DFT results

PBE run on YLuS₃ (R32, no. 155) finished: volume per atom = 25 Å3/atom
PBE run on (112̄0)-oriented α-Mg₃Bi₂ surface (P3̄m1, no. 164), slab thickness = 7.0 Å finished: γ_surf = 0.5 J/m^2
PW91 run on (1 0 0)-oriented NbMo₂ surface (Fmmm, no. 69), slab thickness = 8.0 Å finished: density of states within about 0.2 eV of the Fermi energy = 1.057 states/eV per atom
PBEsol run on Zn₃STe₂ (P3m1, no. 156), Sb_{S} defect (site 2 of 2), 25% Sb doping finished: theoretical HOMO-LUMO gap = 0.000 eV
PBEsol run on GeSi₂N₄ (Cc, no. 9) finished: theoretical largest energy gap near the Fermi level = 3.376 eV, theoretical HOMO-LUMO gap = 3.376 eV
r2SCAN run on PdNb₂S₆, sheet finished: work function Φ = 5.7 eV
PBEsol run on La₂B₄O₈BrCl (P1, no. 1) finished: volume per atom = 14 Å3/atom
HSE06@PBE run on Sn₃SSe₅ (R3, no. 146), sheet, 2 layers thick (remark: doubtful) finished: IP = 6.5 eV